Calculated properties

* Hf3W2Ge3C (#193): r2SCAN calculated band gap 0.00 eV